First-principles data

formula	symmetry	case	theory	directionally averaged tensile surface stress [N/m]
hexagonal BaPd₅	#191	(101̄0) surface, terminated by half a plane of BaPd, with Pd beneath	r²SCAN	1.1
orthorhombic Cd₂ZnO₃	#44	(100) surface, Cd₂ZnO₃-terminated, with Cd₂ZnO₃ beneath	r²SCAN	-0.6
rhombohedral Ba₂Mg₁₇	#166	(011̄2) surface, terminated by half a plane of Mg, with Ba beneath	r²SCAN	0.1
tetragonal MnCo₄Ge₆	#121	(001) surface, terminated by 2 Ge, with 2 Co beneath	r²SCAN	2.1
L12 VPd₃	-	(110) surface, terminated by half a plane of VPd, with 2 Pd beneath	r²SCAN	2.1
hexagonal Cr₂P	#189	(101̄0) surface, Cr-terminated, with P beneath	r²SCAN	0.4
ZrNi2Si2	I4/mmm	(101) surface, ending in half a plane of Zr over Ni	r²SCAN	0.8
orthorhombic Sr₂PdAuIn₄	#38	(010) surface, Sr₂PdAuIn₄-terminated, with Sr₂PdAuIn₄ beneath	r²SCAN	1.1
tetragonal NiZn₄	#87	(101) surface, Zn-terminated, with Zn and Ni beneath	r²SCAN	1.9
KTi5Se8	C2/m	(100) surface, ending in Se over Ti	r²SCAN	0.6
hexagonal Y₂AgAuS₄	#187	(0001) surface, terminated by half a plane of Ag, with S beneath	r2SCAN+rVV10	0.0
cubic Sc₃MgO	#221	(110) surface, terminated by half a plane of Sc, with ScMgO beneath	r²SCAN	0.6
rhombohedral YFe₂O₄	#166	(011̄5) surface, Fe-terminated, with O, O and Y beneath	r²SCAN	1.8
β-Ga2O3	C2/m	(20-1) surface, ending in half a plane of Ga over 2 O	r²SCAN	-0.9
orthorhombic Cu₂MnSiSe₄	#31	(110) surface, MnSe-terminated, with CuSe beneath	r²SCAN	-0.4
triclinic CuSeO₃	#2	(010) surface, O-terminated, with O and Cu beneath	r²SCAN	0.0
monoclinic Sc₅SiS₅	#12	(001) surface, terminated by half a plane of S, with ScS beneath	r²SCAN	0.3
ScAl3C3	P63/mmc	(0001) surface, ending in half a plane of Sc over C	r²SCAN	-1.8
orthorhombic Sc₃P₂	#62	(101) surface, terminated by P (out of Sc₂P), with 2 Sc (out of Sc₂P) and ScP beneath	r²SCAN	0.9
tetragonal Cu₂MnGaS₄	#121	(001) surface, terminated by half a plane of Cu, with 2 S beneath	r²SCAN	-0.3
tetragonal CmSi₂	#141	(101) surface, Cm-terminated, with Si beneath	r²SCAN	0.2
tetragonal YB₂C₂	#127	(001) surface, terminated by half a plane of Y, with B₂C₂ beneath	r²SCAN	1.4
Er2Fe2Si2C	C2/m	(001) surface, ending in Si over Fe	r²SCAN	0.4
BaGa2Sb2	Pnma	(100) surface, ending in Ga over Ba	r2SCAN+rVV10	-0.4